Computed values

Calculations on the anation of [In(H₂O)₆]³⁺ by NCS⁻ in aqueous medium to yield [In(NCS)(H₂O)₅]²⁺ and H₂O (ligand, in any protonation state: thiocyanate) with PBE0-D3(BJ)/SMD//B3LYP-D4 with 12 explicit outer waters (remark: the same calculation in ωB97M-V/SMD missed its lab check; the method's mean absolute error on like measurements is 2.2 log units) yield a log10 of the binding constant at 25 °C of 3.7.
With ωB97M-V/SMD//B3LYP-D4 with no outer waters, we obtain for the aqueous 1:1 reaction of [In(H₂O)₆]³⁺ with the C₄H₄O₄²⁻ anion yielding [In(C₄H₅O₄)(OH)(H₂O)₄]⁺ plus H₂O (ligand, in any protonation state: succinate) (remark: this method missed its lab check; the method's mean absolute error on like measurements is 8.1 log units) a log10 of the binding constant at 25 °C of 19.4 and a standard Gibbs energy of reaction at 25 °C of -110.9 kJ/mol.
Calculations on the complexation equilibrium [Fe(H₂O)₆]²⁺ + C₂H₂N₃⁻ ⇌ [Fe(C₂H₂N₃)(H₂O)₅]⁺ + H₂O in water (ligand, in any protonation state: 1,2,4-triazole) with r2SCAN-D4/SMD//B3LYP-D4 with 12 explicit outer waters (remark: the same calculation in ωB97M-V/SMD missed its lab check; the method's mean absolute error on like measurements is 1.9 log units) yield a log10 of the binding constant at 25 °C of 5.3.
With PBE0-D3(BJ)/SMD//B3LYP-D4 with 12 explicit outer waters, we obtain for the anation of [Cr(H₂O)₆]³⁺ by C₃H₃N₂⁻ in aqueous medium to yield [Cr(C₃H₄N₂)(OH)(H₂O)₄]²⁺ and H₂O (ligand, in any protonation state: imidazole) (remark: the same calculation in ωB97M-V/SMD missed its lab check; the method's mean absolute error on like measurements is 2.2 log units) a log10 of the binding constant at 25 °C of 16.1.
Calculations on the complexation equilibrium [SbCl₄(H₂O)]⁻(aq) + Cl⁻(aq) ⇌ [SbCl₅]²⁻(aq) + H₂O with ωB97M-V/SMD//B3LYP-D4 with no outer waters (remark: this method missed its lab check; the method's mean absolute error on like measurements is 8.1 log units) yield a log10 of the binding constant at 25 °C of 2.9 and a standard Gibbs energy of reaction at 25 °C of -16.6 kJ/mol.
With ωB97M-V/C-PCM//B3LYP-D4 with no outer waters, we obtain for the aqueous equilibrium [In(H2O)6]³⁺ + C6H15NO3 ⇌ [In(C6H15NO3)(H2O)3]³⁺ + 3 H2O (ligand, in any protonation state: triethanolamine) (remark: the same calculation in ωB97M-V/SMD missed its lab check) a log10 of the binding constant at 25 °C of 17.0.
With r2SCAN-D4/SMD//B3LYP-D4 with no outer waters, we obtain for the formation of [InF₆]³⁻ and H₂O from [InF₅(H₂O)]²⁻ and F⁻ in aqueous solution (remark: the same calculation in ωB97M-V/SMD missed its lab check; the method's mean absolute error on like measurements is 8.8 log units) a log10 of the binding constant at 25 °C of 8.4.
Calculations on [Ru(H₂O)₆]^3+ + CH₄N₂S <=> [Ru(CH₄N₂S)(H₂O)₅]^3+ + H₂O (aqueous) (ligand, in any protonation state: thiourea) with r2SCAN-D4/SMD//B3LYP-D4 with 12 explicit outer waters (remark: the same calculation in ωB97M-V/SMD missed its lab check; the method's mean absolute error on like measurements is 1.9 log units; a structure keeps a stray imaginary mode) yield a log10 of the binding constant at 25 °C of 7.3.
With DLPNO-CCSD(T)/CBS//B3LYP-D4 plus ωB97M-V/SMD solvation with no outer waters, we obtain for the aqueous equilibrium [Rh(H2O)6]³⁺ + Cl⁻ ⇌ [RhCl(H2O)5]²⁺ + H2O (remark: the same calculation in ωB97M-V/SMD missed its lab check; the method's mean absolute error on like measurements is 9.5 log units) a log10 of the binding constant at 25 °C of 19.6.
With r2SCAN-D4/SMD//B3LYP-D4 with 12 explicit outer waters, we obtain for the complexation equilibrium [Ni(H₂O)₆]²⁺ + C₃H₆NO₃⁻ ⇌ [Ni(C₃H₆NO₃)(H₂O)₄]⁺ + 2 H₂O in water (ligand, in any protonation state: L-serinate) (remark: the same calculation in ωB97M-V/SMD missed its lab check; the method's mean absolute error on like measurements is 1.9 log units) a log10 of the binding constant at 25 °C of 11.5.
Calculations on the conversion of [Fe(H₂O)₆]²⁺ to [Fe(C₂H₇NO)(H₂O)₄]²⁺ in water with uptake of one C₂H₇NO and loss of 2 H₂O (ligand, in any protonation state: ethanolamine) with ωB97M-V/SMD//B3LYP-D4 with 12 explicit outer waters (remark: this method missed its lab check; the method's mean absolute error on like measurements is 1.8 log units) yield a log10 of the binding constant at 25 °C of 5.5 and a standard Gibbs energy of reaction at 25 °C of -31.2 kJ/mol.
Calculations on the complexation equilibrium [Sr(H₂O)₉]²⁺ + H₂PO₄⁻ ⇌ [Sr(H₂PO₄)(H₂O)₇]⁺ + 2 H₂O in water (ligand, in any protonation state: phosphate) with ωB97M-V/C-PCM//B3LYP-D4 with no outer waters (remark: the same calculation in ωB97M-V/SMD missed its lab check) yield a log10 of the binding constant at 25 °C of 4.1.
Calculations on the anation of [Ga(H₂O)₆]³⁺ by H₃SiO₄⁻ in aqueous medium to yield [Ga(H₃SiO₄)(H₂O)₅]²⁺ and H₂O (ligand, in any protonation state: silicate) with r2SCAN-D4/SMD//B3LYP-D4 with no outer waters (remark: the same calculation in ωB97M-V/SMD missed its lab check; the method's mean absolute error on like measurements is 8.8 log units) yield a log10 of the binding constant at 25 °C of 20.3.
With r2SCAN-D4/SMD//B3LYP-D4 with 12 explicit outer waters, we obtain for the complexation equilibrium [Ru(H₂O)₆]²⁺ + NO₃⁻ ⇌ [Ru(NO₃)(H₂O)₅]⁺ + H₂O in water (ligand, in any protonation state: nitrate) (remark: the same calculation in ωB97M-V/SMD missed its lab check; the method's mean absolute error on like measurements is 1.9 log units; a structure keeps a stray imaginary mode) a log10 of the binding constant at 25 °C of 6.4.
Calculations on the aqueous ligand exchange [Ru(H₂O)₆]³⁺ + C₂H₆O₇P₂²⁻ → [Ru(C₂H₆O₇P₂)(H₂O)₄]⁺ + 2 H₂O (ligand, in any protonation state: 1-hydroxyethane-1,1-diphosphonate) with ωB97M-V/C-PCM//B3LYP-D4 with no outer waters (remark: the same calculation in ωB97M-V/SMD missed its lab check) yield a log10 of the binding constant at 25 °C of 42.8.
With r2SCAN-D4/SMD//B3LYP-D4 with 12 explicit outer waters, we obtain for the complexation equilibrium [MoF₅(H₂O)]⁻(aq) + F⁻(aq) ⇌ [MoF₆]²⁻(aq) + H₂O (remark: the same calculation in ωB97M-V/SMD missed its lab check; the method's mean absolute error on like measurements is 1.9 log units) a log10 of the binding constant at 25 °C of -1.9.
Calculations on the aqueous equilibrium [Mn(H2O)6]²⁺ + C3H2O4²⁻ ⇌ [Mn(C3H2O4)(H2O)4] + 2 H2O (ligand, in any protonation state: malonate) with ωB97M-V/SMD//B3LYP-D4 with no outer waters (remark: this method missed its lab check; the method's mean absolute error on like measurements is 8.1 log units) yield a log10 of the binding constant at 25 °C of 12.4 and a standard Gibbs energy of reaction at 25 °C of -70.9 kJ/mol.
Calculations on the aqueous-phase conversion of [Ru(H₂O)₆]³⁺ to [Ru(C₂H₄NO₂)(H₂O)₄]²⁺ by uptake of C₂H₄NO₂⁻ and loss of 2 H₂O (ligand, in any protonation state: acetohydroxamate) with PBE0-D3(BJ)/SMD//B3LYP-D4 with 12 explicit outer waters (remark: the same calculation in ωB97M-V/SMD missed its lab check; the method's mean absolute error on like measurements is 2.2 log units) yield a log10 of the binding constant at 25 °C of 14.2.
Calculations on the aqueous equilibrium [Cu(CN)2(H2O)2]⁻ + CN⁻ ⇌ [Cu(CN)3]²⁻ + 2 H2O (ligand, in any protonation state: cyanide) with ωB97M-V/SMD//B3LYP-D4 with 12 explicit outer waters (remark: this method missed its lab check; the method's mean absolute error on like measurements is 1.8 log units) yield a log10 of the binding constant at 25 °C of 6.5 and a standard Gibbs energy of reaction at 25 °C of -37.3 kJ/mol.
Calculations on the ligand exchange [Cd(H₂O)₇]²⁺ + C₂O₄²⁻ ⇄ [Cd(C₂O₄)(H₂O)₄]⁰ + 3 H₂O in aqueous medium (ligand, in any protonation state: oxalate) with PBE0-D3(BJ)/SMD//B3LYP-D4 with 12 explicit outer waters (remark: the same calculation in ωB97M-V/SMD missed its lab check; the method's mean absolute error on like measurements is 2.2 log units) yield a log10 of the binding constant at 25 °C of 8.2.
With ωB97M-V/SMD//B3LYP-D4 with 12 explicit outer waters plus a DLPNO-CCSD(T) correction found without them, we obtain for [Y(H₂O)₈]³⁺(aq) + Cl⁻(aq) ⇌ [YCl(H₂O)₇]²⁺(aq) + H₂O (remark: the same calculation in ωB97M-V/SMD missed its lab check; the method's mean absolute error on like measurements is 2.3 log units; a species may have a lower form) a log10 of the binding constant at 25 °C of 0.5.
With r2SCAN-D4/SMD//B3LYP-D4 with 12 explicit outer waters, we obtain for [Ce(H₂O)₈]³⁺(aq) + F⁻(aq) ⇌ [CeF(H₂O)₇]²⁺(aq) + H₂O (remark: the same calculation in ωB97M-V/SMD missed its lab check; the method's mean absolute error on like measurements is 1.9 log units; a structure keeps a stray imaginary mode; Ce's f orbital was held fixed, which can move it by several kJ/mol) a log10 of the binding constant at 25 °C of 3.8.
Calculations on the formation of [RhCl₂(H₂O)₄]⁺ from [RhCl(H₂O)₅]²⁺ and Cl⁻ in water with loss of H₂O with ωB97M-V/C-PCM//B3LYP-D4 with no outer waters (remark: the same calculation in ωB97M-V/SMD missed its lab check) yield a log10 of the binding constant at 25 °C of 14.5.
With ωB97M-V/SMD//B3LYP-D4 with no outer waters, we obtain for [Cu(H₂O)₄]⁺(aq) + CHO₂⁻(aq) ⇌ [Cu(CHO₂)(H₂O)₂](aq) + 2 H₂O (ligand, in any protonation state: formate) (remark: this method missed its lab check; the method's mean absolute error on like measurements is 8.1 log units) a log10 of the binding constant at 25 °C of 6.0 and a standard Gibbs energy of reaction at 25 °C of -34.0 kJ/mol.
With LC-ωPBE-D3(BJ)/SMD//B3LYP-D4 with no outer waters, we obtain for the aqueous equilibrium [Ru(NH3)5(H2O)]²⁺ + NH3 ⇌ [Ru(NH3)6]²⁺ + H2O (remark: the same calculation in ωB97M-V/SMD missed its lab check; the method's mean absolute error on like measurements is 8.8 log units) a log10 of the binding constant at 25 °C of 7.1.
With PBE0-D3(BJ)/SMD//B3LYP-D4 with 12 explicit outer waters, we obtain for the aqueous equilibrium [Ga(H2O)6]³⁺ + C3H6NO3⁻ ⇌ [Ga(C3H6NO3)(H2O)4]²⁺ + 2 H2O (ligand, in any protonation state: L-serinate) (remark: the same calculation in ωB97M-V/SMD missed its lab check; the method's mean absolute error on like measurements is 2.2 log units) a log10 of the binding constant at 25 °C of 11.4.
Calculations on the reaction [TaF₅(H₂O)₂] + F⁻ ⇌ [TaF₆]⁻ + 2 H₂O in aqueous solution with ωB97M-V/SMD//B3LYP-D4 with 12 explicit outer waters plus a DLPNO-CCSD(T) correction found without them (remark: the same calculation in ωB97M-V/SMD missed its lab check; the method's mean absolute error on like measurements is 2.3 log units) yield a log10 of the binding constant at 25 °C of 7.7.
With r2SCAN-D4/SMD//B3LYP-D4 with no outer waters, we obtain for [Bi(H₂O)₈]³⁺(aq) + Cl⁻(aq) ⇌ [BiCl(H₂O)₇]²⁺(aq) + H₂O (remark: the same calculation in ωB97M-V/SMD missed its lab check; the method's mean absolute error on like measurements is 8.8 log units) a log10 of the binding constant at 25 °C of 12.7.
With PBE0-D3(BJ)/SMD//B3LYP-D4 with 12 explicit outer waters, we obtain for the aqueous equilibrium [Pt(H2O)4]²⁺ + NH3 ⇌ [Pt(NH3)(H2O)3]²⁺ + H2O (remark: the same calculation in ωB97M-V/SMD missed its lab check; the method's mean absolute error on like measurements is 2.2 log units) a log10 of the binding constant at 25 °C of 13.8.
Calculations on [ZrCl(H₂O)₇]³⁺(aq) + Cl⁻(aq) ⇌ [ZrCl₂(H₂O)₆]²⁺(aq) + H₂O with ωB97M-V/SMD//B3LYP-D4 with 12 explicit outer waters plus a DLPNO-CCSD(T) correction found without them (remark: the same calculation in ωB97M-V/SMD missed its lab check; the method's mean absolute error on like measurements is 2.3 log units) yield a log10 of the binding constant at 25 °C of -3.4.
With ωB97M-V/SMD//B3LYP-D4 with 12 explicit outer waters plus a DLPNO-CCSD(T) correction found without them, we obtain for the aqueous equilibrium [Ga(H2O)6]³⁺ + C2H4N4 ⇌ [Ga(C2H4N4)(H2O)5]³⁺ + H2O (ligand, in any protonation state: 3-amino-1,2,4-triazole) (remark: the same calculation in ωB97M-V/SMD missed its lab check; the method's mean absolute error on like measurements is 2.3 log units) a log10 of the binding constant at 25 °C of 4.7.
Calculations on the complexation equilibrium [Co(H₂O)₆]²⁺ + CH₂N₅⁻ ⇌ [Co(CH₂N₅)(H₂O)₅]⁺ + H₂O in water (ligand, in any protonation state: 5-aminotetrazolate) with ωB97M-V/SMD//B3LYP-D4 with no outer waters (remark: this method missed its lab check; the method's mean absolute error on like measurements is 8.1 log units) yield a log10 of the binding constant at 25 °C of 5.3 and a standard Gibbs energy of reaction at 25 °C of -30.0 kJ/mol.